DFT results

Task: estimate the rev-vdW-DF2 result for GaTiN₂ (R3m) (remark: doubtful: it includes the strain energy of another functional's geometry).
Answer: energy of formation -1.04 eV per atom

Q: What does r²SCAN+rVV10 give for MoRb₂Cl₄Br₂ (I4/mmm)?
A: The energy of formation is -1.71 eV per atom.

Task: estimate the TPSS result for Ga₃CdRh₂ (Fmmm) (remark: doubtful: it includes the strain energy of another functional's geometry).
Answer: energy of formation -0.38 eV per atom

As measured, LuH2 (Fm-3m) has a formation enthalpy of -49.5 kcal/mol (from dissociation pressures).
Task: estimate the PET-OMat-S (machine-learned potential) result for fluorite-type LuH₂.
Answer: energy of formation -0.70 eV per atom

Task: estimate the PET-OMat-S (machine-learned potential) result for Sr2AuN (R-3m).
Answer: energy of formation -0.66 eV per atom

Q: What does WC give for Pt2GaSi (P4/mmm) (remark: doubtful: it includes the strain energy of another functional's geometry)?
A: The energy of formation is -0.41 eV per atom.

Q: What does r2SCAN give for AlZrZn2 (P4/mmm)?
A: The energy of formation is -0.19 eV per atom.

Task: estimate the r2SCAN result for Hg₄STe₃ (Cm).
Answer: energy of formation -0.17 eV per atom

Task: estimate the r²SCAN+rVV10+SOC result for Al₄AuCaGe₂ (R-3m).
Answer: energy of formation -0.50 eV per atom

Task: estimate the r2SCAN result for GaIr₂W (P4/mmm).
Answer: energy of formation -0.39 eV per atom

Task: estimate the PBEsol result for TaAu₃S₄ (P-43m).
Answer: energy of formation -0.36 eV per atom

Task: estimate the rSCAN result for Ru₂MoMg (P4/mmm) (remark: doubtful: it includes the strain energy of another functional's geometry).
Answer: energy of formation -0.07 eV per atom

Task: estimate the r2SCAN result for Sn₂GeSSe₅ (P3m1) (remark: doubtful: it includes the strain energy of another functional's geometry).
Answer: energy of formation -0.32 eV per atom

Task: estimate the LDA result for Al₇P₃As₃Sb (R3m) (remark: doubtful: it includes the strain energy of another functional's geometry).
Answer: energy of formation -0.48 eV per atom

Task: estimate the r²SCAN+SOC result for Pd₂YLa (P4/mmm).
Answer: energy of formation -0.83 eV per atom

Task: estimate the PBEsol result for BiHf₄Zn₄Sb₃ (I4mm).
Answer: energy of formation -0.31 eV per atom